Simulation summary

1. strontium hafnate [P4/mbm]: DFT (LDA) harmonic average of the effective mass of holes over crystal directions 1.189 m_0
2. PbNiCo2O4 [P2/m]: PET-MAD-S 1.6 (machine-learned potential) K_0 190 GPa
3. CoNi3Si2 [P21/m], +2.4% biaxial strain in the (001) plane: DFT (LDA) mean atomic volume 10.6 A^3/atom
4. Cs2Ni2O3F2 [C2/m]: PBE+U net spin moment 0.00 Bohr magnetons per atom
5. YSc6InN8 [C2/m], +3% biaxial strain parallel to (001), zero out-of-plane strain: DFT-PBEsol mean distance to the closest neighbouring atom 2.257 Å, shortest Y–X distance (X in the first shell) 2.306 Å, longest Y bond length in the first coordination shell 2.404 Å
6. TiCoCuAl [P4mm]: MACE-MPA-0 (machine-learned potential) (remark: doubtful: it relaxed to a cell whose proportions differ from the given one's by over 8%) polycrystalline shear modulus in the Voigt-Reuss-Hill approximation 52.24 GPa, E_Hill 139.8 GPa, elastic tensor component C11 169.3 GPa, elastic tensor component C12 127.5 GPa, elastic tensor component C13 126.4 GPa, elastic tensor component C33 204.7 GPa
7. RuCoNiAl6 [P3m1]: MACE-MPA-0 (machine-learned potential) K_0 109 GPa
8. NiCoAl2 [R3m]: DFT-PBE (remark: doubtful) density of states N(E) averaged over approximately E_F ± 0.2 eV 1.054 states/eV per atom
9. R-niobium pentoxide [C2/m], +2% biaxial strain parallel to (001), zero out-of-plane strain: HSE06@PBE (remark: doubtful: the result may owe much to the strain of another method's geometry) calculated direct gap E_g,dir 4.823 eV; vs experimental value: unstrained Nb2O5 (orthorhombic, Pbam): band gap 3.5 eV
10. ReO3-type tungsten trioxide, +0.8% (001) biaxial strain: DFT-r2SCAN energy difference ΔE with respect to the unstrained lattice 3.490 meV atom⁻¹, mean in-plane stress σ_∥ (positive = tensile) 5.388 GPa
11. ZrPtS4, sheet, -0.8% uniaxial strain along the shortest lattice vector: GFN1-xTB (tight binding) energy difference ΔE with respect to the unstrained lattice 0.392 meV atom⁻¹, uniaxial membrane stress (negative in compression) -0.422 N/m
12. CdHgNi4O8 [I-4m2]: PET-OMat-S (machine-learned potential) mean atomic volume 11.7 A^3/atom